Calculated properties

- AgPbSF (P63mc): r2SCAN+rVV10 magnetic moment 0.00 μB/atom
- LiScGe2O6 (R-3): r2SCAN magnetic moment 0.00 μB/atom
- D03-ordered Fe3Co: r2SCAN magnetic moment 2.43 μB/atom [experiment: Fe3Co (phase not stated): saturation moment per atom 2.5 μB (approximate peak value of Fe-Co alloys near this composition)]
- monocalcium ferrite (Cmc21): HSE06 magnetic moment 0.00 μB/atom
- WRe3N4Cl8 (C2): r2SCAN+U+rVV10 (remark: the magnetic order is undecided) magnetic moment 0.06 μB/atom
- MnFeF6 (C2/c): r2SCANh magnetic moment 0.00 μB/atom
- Na2Ca3Ta2O9 (R32): PBE magnetic moment 0.00 μB/atom
- LiHf2ReO8 (P2/c): r2SCANh magnetic moment 0.00 μB/atom
- SrRu2O6 (R32): r2SCAN magnetic moment 0.00 μB/atom
- LuNiO3 (Pnma): PBE magnetic moment 0.20 μB/atom
- 2H-cadmium diiodide (P-3m1): HSE06+D3 magnetic moment 0.00 μB/atom
- NiHPO4·3H2O (P1): r2SCAN+U+rVV10 magnetic moment 0.00 μB/atom
- α-lanthanum(III) sulfide: PBE magnetic moment 0.00 μB/atom
- aluminum trifluoride (P-62c): r2SCAN magnetic moment 0.00 μB/atom
- Fe4AsSe7 (R3): r2SCAN magnetic moment 0.08 μB/atom
- TaRuSi (Ima2): r2SCAN magnetic moment 0.00 μB/atom
- HoPt2Ge2 (I4/mmm): PBE (remark: 4f moments left out) magnetic moment 0.00 μB/atom
- Mn4PbBi3 (P63/mmc): r2SCAN magnetic moment 1.90 μB/atom
- LaRuB (P4/nmm): PBE magnetic moment 0.00 μB/atom
- TiVCo4Si2 (P4/mmm): r2SCAN magnetic moment 0.62 μB/atom
- VMnSi (Pnma): r2SCAN magnetic moment 0.67 μB/atom
- KF2 (P4/mmm): PBE magnetic moment 0.33 μB/atom
- LaFeO3 (R-3c): PBEsol magnetic moment 0.57 μB/atom [experiment: LaFeO3 (orthorhombic perovskite, Pnma): saturation moment per atom 0.0088 μB (single crystal, in a saturating field, weak ferromagnetic moment of canted antiferromagnet, bulk)]
- Rb2CrF4 (P21/c): r2SCAN+U+rVV10 (remark: the magnetic order is undecided) magnetic moment 0.57 μB/atom
- NaCu4S4 (P2/c): r2SCAN magnetic moment 0.00 μB/atom
- RbNaSrBr4 (Imma): r2SCAN magnetic moment 0.00 μB/atom
- BaMgTaN3 (Imm2): r2SCAN magnetic moment 0.00 μB/atom
- Mg8Zr2As3Se7 (P-6m2): LDA (remark: the magnetic order is undecided) magnetic moment 0.01 μB/atom
- BaGe2P2 (I41/amd): r2SCAN magnetic moment 0.00 μB/atom
- K2NaAlAs2 (Ibam): r2SCAN magnetic moment 0.00 μB/atom
- Th5Ir2In4 (Pbam): r2SCAN magnetic moment 0.00 μB/atom
- SrBeSi (P-6m2): r2SCAN magnetic moment 0.00 μB/atom